thermal ALD of TiAl on Al-terminated γ-TiAl(110) from TiCl4, then Al(C2H5)3, doses: 10 Pa for 2 s then 100 Pa for 10 s, with 5 s purges by a mean-field microkinetic model on r2SCAN+rVV10//rev-vdW-DF2 (worse than guessing on published processes) (remark: this model missed its lab check; saturation is unsure, as dense layers rebuild the surface; the slab's lower magnetic state isn't used; etching, with solid TiC favoured; that may be false, as this functional puts deposition too far uphill; the amount may depend on the film's assumed reach; etching may be this functional's error) -> net Al loading per cycle at T = 300 °C -6.4 atoms/nm², net Ti loading per cycle at T = 300 °C -6.4 atoms/nm²
NiAl thermal ALD (Ni(iPr-dad)2 → AlCl3 → H2) on Al/Ni-terminated NiAl(110), doses: 10 Pa for 2 s then 100 Pa for 10 s then 100 Pa for 10 s, with 5 s purges, iPr-dad: 1,4-diisopropyl-1,4-diazabutadiene by a mean-field microkinetic model on rev-vdW-DF2 (worse than guessing on published processes) (remark: this model missed its lab check; the model has no sink for the precursor's carbon, so any that stays limits growth; no growth of NiAl, with solid C favoured; that may be false, as this functional puts deposition too far uphill; not yet steady) -> net Al loading per cycle at T = 100 °C 0.00 atoms/nm², net Ni loading per cycle at T = 100 °C 0.11 atoms/nm²
thermal ALD of IrAl on Al/Ir-terminated IrAl(110) from Ir(acac)(CO)2, then AlH(CH3)2, doses: 10 Pa for 2 s then 100 Pa for 10 s, with 5 s purges, acac: acetylacetonate by a mean-field microkinetic model on RPBE//rev-vdW-DF2 (worse than guessing on published processes) (remark: this model missed its lab check; growth from the precursor alone may be false; the model has no sink for the precursor's carbon, so any that stays limits growth; no growth of IrAl, with solid C favoured; that may be false, as this functional puts deposition too far uphill) -> net Al loading per cycle at T = 100 °C 0.00 atoms/nm², net Ir loading per cycle at T = 100 °C 0.00 atoms/nm², net Al loading per cycle at T = 200 °C 0.00 atoms/nm², net Ir loading per cycle at T = 200 °C 0.00 atoms/nm², net Al loading per cycle at T = 300 °C 0.00 atoms/nm², net Ir loading per cycle at T = 300 °C 0.00 atoms/nm²
thermal ALD of RuAl on Al-terminated RuAl(100) from Ru3(CO)12, then Al(N(CH3)2)3, then H2, doses: 10 Pa for 2 s then 100 Pa for 10 s then 100 Pa for 10 s, with 5 s purges by a mean-field microkinetic model on r2SCAN+rVV10//rev-vdW-DF2 (worse than guessing on published processes) (remark: this model missed its lab check; growth from the precursor alone may be false; the model has no sink for the precursor's carbon, so any that stays limits growth; no growth of RuAl, with solid C favoured; that may be false, as this functional puts deposition too far uphill) -> net Al loading per cycle at T = 100 °C 0.00 atoms/nm², net Ru loading per cycle at T = 100 °C 0.00 atoms/nm², net Al loading per cycle at T = 200 °C 0.00 atoms/nm², net Ru loading per cycle at T = 200 °C 0.00 atoms/nm²
thermal ALD of Al3Ti on Al-terminated Al3Ti(110) from Ti(CH3)2Cp2, then Al(C2H5)3, doses: 10 Pa for 2 s then 100 Pa for 10 s, with 5 s purges by a mean-field microkinetic model on RPBE//rev-vdW-DF2 (worse than guessing on published processes) (remark: this model missed its lab check; the model has no sink for the precursor's carbon, so any that stays limits growth; saturation is unsure, as dense layers rebuild the surface; no growth of Al3Ti, with solid C favoured; that may be false, as this functional puts deposition too far uphill; not yet steady) -> net Al loading per cycle at T = 400 °C 0.00 atoms/nm², net Ti loading per cycle at T = 400 °C 0.00 atoms/nm²
thermal ALD of RhAl on Al/Rh-terminated RhAl(110) from Rh(CH2CHCH2)(CO)2, then Al(N(CH3)2)3, then H2, doses: 10 Pa for 2 s then 100 Pa for 10 s then 100 Pa for 10 s, with 5 s purges by a mean-field microkinetic model on optB88-vdW//rev-vdW-DF2 (worse than guessing on published processes) (remark: this model missed its lab check; the model has no sink for the precursor's carbon, so any that stays limits growth; self-limited growth, with solid AlN favoured) -> net Al loading per cycle at T = 200 °C 5.6 atoms/nm², net Rh loading per cycle at T = 200 °C 5.6 atoms/nm²
thermal ALD of Al3Sc on Al/Sc-terminated Al3Sc(111) using ScCl3, Al(CH3)3 and H2 in sequence, doses: 10 Pa for 2 s then 100 Pa for 10 s then 100 Pa for 10 s, with 5 s purges by a mean-field microkinetic model on RPBE//rev-vdW-DF2 (worse than guessing on published processes) (remark: this model missed its lab check; saturation is unsure, as dense layers rebuild the surface; no growth of Al3Sc, with solid C favoured; that may be false, as this functional puts deposition too far uphill; the co-reactant alone keeps depositing its own metal) -> net Al loading per cycle at T = 300 °C 0.033 atoms/nm², net Sc loading per cycle at T = 300 °C 0.011 atoms/nm²
thermal ALD of CoAl on Al/Co-terminated CoAl(110) from Co(iPr-amd)2, then Al(C2H5)3, doses: 10 Pa for 2 s then 100 Pa for 10 s, with 5 s purges, iPr-amd: N,N'-diisopropylacetamidinate by a mean-field microkinetic model on r2SCAN+rVV10//rev-vdW-DF2 (worse than guessing on published processes) (remark: this model missed its lab check; the precursor already loosens a ligand as it lands; the model has no sink for the precursor's carbon, so any that stays limits growth; the precursor may be bound too weakly, as this method favours another spin; the slab's lower magnetic state isn't used; the cycles deposit an excess of the co-reactant's metal, with solid AlN favoured; the co-reactant alone keeps depositing its own metal) -> net Al loading per cycle at T = 300 °C 4.1 atoms/nm², net Co loading per cycle at T = 300 °C 0.00 atoms/nm²